First-principles data

Within DFT (PBEsol), Mn_2 supported on CH3-passivated Si(111), every top-layer Si atom capped by a single CH3 (most favorable adsorption geometry found, cluster unreacted with the surface) (remark: the same calculation in r2SCAN+rVV10 missed its lab check; may include a change of the surface itself; an atom lies within the surface; rests on an intact structure that is metastable against reacting with the surface) is found to have an energy released per atom on forming the adsorbed cluster from free gas-phase atoms (positive if exothermic) of 2.42 eV.